Simulation summary

transition-state theory on optB88-vdW//r2SCAN+rVV10 run on clean TiN(100), reaction Mo(NtBu)2(NMe2)2 → Mo(NtBu)2(NMe2)* + NMe2* (Mo(NtBu)2(NMe2)2 = bis(tert-butylimido)bis(dimethylamido)molybdenum) at a full inhibitor layer of 3-hexyne (bound by hexyne → C6H9* + ½ H2; 2.8 per nm²), 1.78 nm² supercell, gas pressure 10 Pa (remark: not checked against measurements; an unconfirmed saddle; its electronic state is in doubt; the inhibitors move aside, over an unknown barrier; with estimated vibrations) finished: Arrhenius activation energy of the reaction from the adsorbed state at 250 °C = 2.26 eV, base-10 logarithm of the unimolecular rate constant from the adsorbed state in s⁻¹ at 250 °C = -13.2, lg(rf / s⁻¹) per site, reverse reaction excluded, T = 250 °C = -20.5
transition-state theory on rev-vdW-DF2//r2SCAN+rVV10 run on amorphous SiO₂ film surface with an areal OH density of 4.1/nm², reaction O-H* + RuCp2 → O-Ru(C5H5)* + CpH (RuCp2 = bis(cyclopentadienyl)ruthenium), 1.45 nm² supercell, gas pressure 10 Pa (remark: this method missed its lab check on sticking probabilities; one patch of a glass that a learned potential made; the adsorbed and transition states count from slightly different forms of the surface; the reference surface relaxed to a lower form; the slab has a lower form) finished: Arrhenius activation energy of the reaction from the adsorbed state at 250 °C = 1.50 eV, base-10 logarithm of the unimolecular rate constant from the adsorbed state in s⁻¹ at 250 °C = -2.6
transition-state theory on optB88-vdW//r2SCAN+rVV10 run on amorphous Al₂O₃ film surface with an areal OH density of 7.2/nm², reaction O-H* + HfCl4 → O-HfCl3* + HCl at a full inhibitor layer of bis(dimethylamino)dimethylsilane (bound by SiMe2(NMe2)2 + H* → SiC4H12N* + C2H7N; 1.8 per nm²), 1.11 nm² supercell, gas pressure 10 Pa (remark: not checked against measurements; a lower path may exist; from a constrained structure, not a true saddle; one patch of a glass that a learned potential made; the slab has a lower form; the top may be a constrained point on the way into the layer; with estimated vibrations) finished: Arrhenius activation energy of the reaction from the adsorbed state at 250 °C = 0.90 eV, base-10 logarithm of the unimolecular rate constant from the adsorbed state in s⁻¹ at 250 °C = 5.6, log10 of the reaction probability at 250 °C = -2.0
transition-state theory on rev-vdW-DF2//r2SCAN+rVV10 run on clean ruthenium (0001) surface, reaction Ti(NMe2)4 → C8H23N4Ti* + H* (by C-H scission; Ti(NMe2)4 = tetrakis(dimethylamido)titanium), 1.01 nm² supercell, gas pressure 10 Pa (remark: this method missed its lab check on sticking probabilities; crowded by its periodic images) finished: Arrhenius activation energy of the reaction from the adsorbed state at 250 °C = 0.27 eV, base-10 logarithm of the unimolecular rate constant from the adsorbed state in s⁻¹ at 250 °C = 10.5, log10 kr (reverse reaction, kr in s⁻¹) at 250 °C = 4.1, log10 of the reaction probability at 250 °C = 0.0